DFT results

Within GGA-PBE, Co₉Zn₇Sb₂As₆ (No. 225) is found to have a calculated k-mesh bandgap (can be wider than the actual bandgap, values under 0.1 eV given as 0) of 0.00 eV.
orthorhombic perovskite samarium nickelate was studied in PBE+U (remark: 4f levels left out), where its calculated k-mesh bandgap (can be wider than the actual bandgap, values under 0.1 eV given as 0) equals 0.00 eV.
MnCo₄O₅ (No. 156) was studied in PBE+U, where its calculated k-mesh bandgap (can be wider than the actual bandgap, values under 0.1 eV given as 0) equals 0.38 eV.
Within GGA-PBE, TiNb₃Ni₁₂ (No. 25) is found to have a calculated k-mesh bandgap (can be wider than the actual bandgap, values under 0.1 eV given as 0) of 0.00 eV.
CsK₃Mn₂F₁₂ (No. 115) was studied in r²SCAN, where its calculated k-mesh bandgap (can be wider than the actual bandgap, values under 0.1 eV given as 0) equals 3.36 eV.
Fe₃TlO₄ (No. 87) was studied in PBE+U, where its calculated k-mesh bandgap (can be wider than the actual bandgap, values under 0.1 eV given as 0) equals 0.85 eV.
Within PBE+U, Ag4Cr3FeO8 (R-3m) is found to have a calculated k-mesh bandgap (can be wider than the actual bandgap, values under 0.1 eV given as 0) of 0.69 eV.
Ag₂Co₂O₃ (No. 14) was studied in PBE+U, where its calculated k-mesh bandgap (can be wider than the actual bandgap, values under 0.1 eV given as 0) equals 0.00 eV.
Within r²SCAN, SrNi2O3 (Pmmn) is found to have a calculated k-mesh bandgap (can be wider than the actual bandgap, values under 0.1 eV given as 0) of 0.00 eV.
Y₂V₂O₇ (No. 227) was studied in r²SCAN, where its calculated k-mesh bandgap (can be wider than the actual bandgap, values under 0.1 eV given as 0) equals 0.00 eV.
V₂Co₂O₃F₉ (No. 5) was studied in PBE+U, where its calculated k-mesh bandgap (can be wider than the actual bandgap, values under 0.1 eV given as 0) equals 0.00 eV.
BaMnF₅ (No. 19) was studied in r²SCAN, where its calculated k-mesh bandgap (can be wider than the actual bandgap, values under 0.1 eV given as 0) equals 1.18 eV.
Within PBE+U, CsLiMnO₃ (No. 63) is found to have a calculated k-mesh bandgap (can be wider than the actual bandgap, values under 0.1 eV given as 0) of 1.18 eV.
Within r²SCAN, Rb₂Co₃O₄ (No. 15) is found to have a calculated k-mesh bandgap (can be wider than the actual bandgap, values under 0.1 eV given as 0) of 1.10 eV.
AgNiCrO₄ (No. 11) was studied in PBE+U, where its calculated k-mesh bandgap (can be wider than the actual bandgap, values under 0.1 eV given as 0) equals 0.69 eV.
La₅CoSb₃ (No. 193) was studied in GGA-PBE, where its calculated k-mesh bandgap (can be wider than the actual bandgap, values under 0.1 eV given as 0) equals 0.00 eV.